Calculated properties

| compound | symmetry | theory | E_form [eV per atom] | measured |
|---|---|---|---|---|
| Fe3Rh2Y | P6/mmm, no. 191 | GGA-PBE | -0.21 | - |
| CdNa2O2 | Cc, no. 9 | r²SCAN | -1.32 | - |
| Li4O5Os | P-1, no. 2 | r²SCAN | -1.82 | - |
| BiCsF2O | C2/m, no. 12 | r²SCAN | -2.29 | - |
| Ba2O6SnTc | P4/mmm, no. 123 | r²SCAN | -2.42 | - |
| rutile (titanium dioxide) | - | HSE06+D3 | -3.19 | formation enthalpy = -944 kJ/mol, or -3.261 eV/atom (rutile, 298 K) |
| Na2Ti2O5 (sodium dititanate) | Fdd2, no. 43 | r2SCAN+U | -2.79 | Na2Ti2O5 (orthorhombic): formation enthalpy = -2539.7 kJ/mol (298.15 K) |
| Co2Nb3Si3 | Cmcm, no. 63 | GGA-PBE | -0.70 | - |